Calculated properties

Compound, Case, Functional, Remark, Solution energy (taking up monoclinic HfO2 and giving off monoclinic ZrO2) [eV per Hf], Magnitude of the doping-induced change in the vacuum-level step [eV]
M-phase (P21/c) ZrO2 (001) film with 6 layers of metal ions and vacuum on both sides, "p(2×1), clean surfaces, 1 Hf on Zr sites per 54 Å², dopants in the central layers", r2SCAN on r2SCAN+rVV10 geometries, not checked against measurements, 0.018, 0.01